H adatom on Al-terminated NiAl(100); r2SCAN+rVV10//rev-vdW-DF2 (remark: the same calculation in rev-vdW-DF2 missed its lab check); reaction energy of formation from gaseous H₂ -0.58 eV
Al(CH₃)₂* + CuCl* -> Al(CH₃)₂Cl* + Cu* on Al/Cu-terminated θ CuAl₂ (101); optB88-vdW//rev-vdW-DF2 (remark: the same calculation in rev-vdW-DF2 missed its lab check; the saddle is only one stage's, and another may be higher; DFT didn't follow the whole path; the top lies below the separated reactants or products); activation barrier with respect to the separately adsorbed reactants -0.08 eV
CHCF on the (100) surface of iridium; optB88-vdW//rev-vdW-DF2 (remark: the same calculation in rev-vdW-DF2 missed its lab check); E_ad (negative = bound) -4.30 eV; reaction energy to form it from the gases CH₄, HF and H₂ 1.55 eV
diamond cubic Si in No. 227, substitutional Sn impurity paired with a F interstitial, N↑ − N↓ equivalent to 1 μB at q = 0 and 0 μB at q = -1, higher-lying local minimum at q = 0; HISS (remark: one charge is never the lowest (negative U)); total mass-weighted distortion ΔQ (0/-1) 1.73 amu^½ Å; largest shift in atomic position between the relaxed 0 and -1 charge states 0.13 Å
amorphous InZnO_x (In/Zn = 1/1), Zn atom (bonded to 4 O; 3.82 Å from the defect) at an O vacancy holding one H (charge +1; as H on metal; the missing O was bonded to 1 In and 2 Zn; nearest metals Zn at 1.8 Å, Zn at 1.9 Å, In at 2.4 Å, In at 3.4 Å and Zn at 3.5 Å); HSE06 on r2SCAN geometries (remark: such values missed their lab check; a learned potential made the glass); zinc-67 quadrupolar coupling C_Q 17.9 MHz
interstitial H in amorphous In-Al-Zn oxide (In:Al:Zn = 3:1:2), mean over samples; DD-PBE0 + transition-state theory with r2SCAN prefactors (remark: a learned potential made the glass; the activation energy is too high, to judge by measurements on In-Ga-Zn oxides); log D (base 10, D in cm²/s) for the +1 charge state at 100 °C -18.6; log D (base 10, D in cm²/s) for the +1 charge state at 200 °C -15.0; log D (base 10, D in cm²/s) for the +1 charge state at 300 °C -12.6; log D (base 10, D in cm²/s) for the +1 charge state at 400 °C -11.0
the gas-phase abstraction MoI4 + CH3 → MoI3 + CH3I; CCSD(T)//ωB97X-D3(BJ) (remark: the same calculation in ωB97M-V missed its lab check on transition metals' reaction enthalpies); enthalpy of reaction at 298 K -13.2 kJ/mol
adsorbed SiH₂Cl on Si-terminated TaSi₂(101̄2) carrying 6.5 pre-adsorbed I per nm², A = 1.53 nm²; optB88-vdW//rev-vdW-DF2 (remark: the same calculation in rev-vdW-DF2 missed its lab check on clean surfaces; an adsorbed state may be short-lived; the search may have missed a lower arrangement of the layer); reaction energy to form it from the gases SiH₄, HCl and H₂ -0.08 eV; weakening of adsorption relative to the clean surface (positive if weaker) 1.50 eV